Computed values

When VZn3 deposited on ZnO(10-10) is calculated with r²SCAN with HSE06 band edges (remark: this method failed its lab check), the electron barrier is 0.00 eV and the hole barrier is 2.50 eV. When Nb3Ga2 deposited on CdTe(110) is calculated with r²SCAN with HSE06 band edges (remark: this method failed its lab check), the electron barrier is -0.07 eV and the hole barrier is 1.31 eV. When Fm-3m LaSb(100) on Fm-3m CaF2(111) is calculated with r²SCAN+rVV10 with HSE06 band edges (remark: this method failed a lab check: a barrier's change between two metals on one substrate), the electron barrier is 2.88 eV and the hole barrier is 6.62 eV. When the CoGa(110)/InP(110) interface is calculated with r²SCAN+rVV10 with HSE06 band edges (remark: this method failed a lab check: a barrier's change between two metals on one substrate), the electron barrier is -0.04 eV and the hole barrier is 1.42 eV. We ran r²SCAN with hybrid band edges on amorphous Ta0.6Nb0.4O1.52N0.65 on GaN (remark: a learned potential made the glass; this method failed a lab check: barrier for electrons) and found that its electron barrier is 0.262 eV. We ran r²SCAN+rVV10 with HSE06 band edges on CuPd(110) on HfO2(−111) (baddeleyite structure) and found that its electron barrier is 2.30 eV. When the RhSi(110)/tetragonal BaTiO3(110) interface is calculated with r²SCAN+rVV10 with HSE06 band edges (remark: this method failed a lab check: a barrier's change between two metals on one substrate), the electron barrier is 0.01 eV and the hole barrier is 3.27 eV. We ran r²SCAN with HSE06 band edges on Ru2Si deposited on Si(100), with interfacial Au (remark: this method failed its lab check) and found that its electron barrier is 0.59 eV and its hole barrier is 0.52 eV. When the BaMoO3(111)/MgGeN2(010) interface is calculated with r²SCAN+rVV10 with HSE06 band edges (remark: this method failed a lab check: a barrier's change between two metals on one substrate), the electron barrier is 1.65 eV and the hole barrier is 2.52 eV. We ran r²SCAN+rVV10 with HSE06 band edges on the TiSi2(111) [Fddd]/RuGa2(111) interface (remark: this method failed a lab check: a barrier's change between two metals on one substrate) and found that its electron barrier is 0.57 eV and its hole barrier is 0.02 eV. We ran r²SCAN with HSE06 band edges on WSi2 deposited on CdS(0001) (remark: this method failed a lab check: a barrier's change between two contacts on one III–V crystal; this method failed a lab check: a barrier's change between two nitrides or other such compounds on Si or Ge) and found that its electron barrier is -0.07 eV and its hole barrier is 2.24 eV. When the ZnWO4(010)/Tl(0001) interface is calculated with r²SCAN+rVV10 with HSE06 band edges, the electron barrier is 0.37 eV.